{"compound": "tetragonal MgHgPb2As4", "space_group": "I-4", "method": "PBEsol+D3", "remark": "doubtful: it includes the strain energy of another functional's geometry", "formation energy [eV/atom]": 0.02}
{"compound": "orthorhombic BaLuAgS3", "space_group": "Cmcm", "system": "-0.5% biaxial strain in the (001) plane", "method": "DFT (PBEsol)", "mean electron effective mass [m_e]": 0.63}
{"compound": "monoclinic SnGeS2Se2", "space_group": "Cm", "method": "DFT-LDA", "calculated smallest direct gap [eV]": 0.424}
{"compound": "monoclinic Au7Ag2In2", "space_group": "C2/m", "system": "+0.5% uniaxial strain along [001]", "method": "DFT (r2SCAN)", "lattice constant a [Å]": 9.127, "lattice constant b [Å]": 9.823, "lattice constant c [Å]": 5.371, "density [g/cm³]": 14.26, "mean distance to the nearest neighbour [Å]": 2.773, "shortest distance from Au to its first shell of neighbours [Å]": 2.739}
{"compound": "CaF2-type FeSi2", "system": "+1% biaxial strain in the (111) plane", "method": "PBEsol+DMFT", "largest lasting moment of a d shell in the paramagnet [μB]": 0.299, "largest instantaneous moment of a d shell [μB]": 1.604, "mass enhancement of the quasiparticles": 1.341}
{"compound": "tetragonal WNi8", "space_group": "I4/mmm", "system": "+2.4% uniaxial strain along [100]", "method": "N12", "volume [Å³/atom]": 11.0}
{"compound": "orthorhombic CsCaI3", "space_group": "Cmcm", "method": "PBEsol0", "calculated band gap [eV]": 5.24}
{"compound": "Ti2VSi2", "space_group": "P4/mbm", "method": "DFT (PBEsol)", "volume [Å³/atom]": 14.2}
{"compound": "tetragonal Sb2CrO2S3", "space_group": "I4/mmm", "system": "spins alternating (001) planes", "method": "DFT (PBEsol)", "lattice constant a [Å]": 3.593, "lattice constant c [Å]": 19.30, "density [g/cm³]": 5.648, "mean distance to the nearest neighbour [Å]": 2.284}
{"compound": "trigonal Zr2TiS2Se4", "space_group": "P-3m1", "method": "r²SCAN+rVV10", "density [g/cm³]": 4.801, "mean distance to the nearest neighbour [Å]": 2.609, "lattice constant a [Å]": 3.676, "lattice constant c [Å]": 18.04, "mean distance from the Zr site to its 6 nearest neighbours [Å]": 2.670}
{"compound": "CsCl-type CdLa", "space_group": "Pm-3m", "method": "r²SCAN+SOC", "density of states within about 0.2 eV of the Fermi level [states/eV per atom]": 1.306, "mean Fermi velocity [10⁵ m/s]": 2.876}
{"compound": "monoclinic MoIrNi", "space_group": "P21/m", "system": "-0.5% biaxial strain in the (001) plane", "method": "hybrid DFT (HSE06)", "volume [Å³/atom]": 13.1}
{"compound": "monoclinic MnAg10", "space_group": "C2/m", "system": "on the lattice of MnPd10", "method": "DFT (r2SCAN)", "calculated band gap [eV]": 0.00}
{"compound": "tetragonal SrCuSeF", "space_group": "P4/nmm", "system": "+1.5% biaxial strain in the (001) plane", "method": "PBEsol+D3(BJ)", "mean electron effective mass [m_e]": 0.26}
{"compound": "Sc2AgMg", "space_group": "Cmcm", "method": "DFT (r2SCAN)", "volume [Å³/atom]": 21.4}
{"compound": "tetragonal Al4SnSiS2", "space_group": "I-4", "method": "hybrid DFT (HSE06)", "formation energy [eV/atom]": -0.37}
{"compound": "Ca2AlCrF10", "space_group": "P-1", "system": "at 3 GPa", "method": "AM05", "largest spin moment on one atom [μB]": 2.718}
{"compound": "rhombohedral Li4Zn3", "space_group": "R-3m", "system": "started as C2/m", "method": "WC", "bulk modulus [GPa]": 51}
{"compound": "orthorhombic Pd5Zn3", "space_group": "Cmmm", "system": "+3% biaxial strain in the (010) plane", "method": "DFT (r2SCAN)", "lattice constant a [Å]": 7.054, "lattice constant b [Å]": 7.925, "lattice constant c [Å]": 4.195, "density [g/cm³]": 10.31, "mean distance to the nearest neighbour [Å]": 2.636, "shortest distance from Pd to its first shell of neighbours [Å]": 2.604}
{"compound": "tetragonal BaCd4GeSi2", "space_group": "P4/mmm", "method": "BEEF-vdW", "formation energy [eV/atom]": -0.11}
{"compound": "monoclinic Hf3ZrPd4Ge4", "space_group": "Pm", "system": "+0.5% biaxial strain in the (001) plane", "method": "r²SCAN+SOC", "calculated band gap [eV]": 0.00}
{"compound": "hexagonal InSb", "space_group": "P63/mmc", "system": "at 1 GPa", "method": "DFT-LDA", "remark": "doubtful", "mean Fermi velocity [10⁵ m/s]": 8.543}
{"compound": "AgAuIn3", "space_group": "P2/m", "method": "N12", "density of states within about 0.2 eV of the Fermi level [states/eV per atom]": 0.401}
{"compound": "tetragonal BaPbMnO4", "space_group": "I4mm", "method": "HLE16", "largest spin moment on one atom [μB]": 3.382}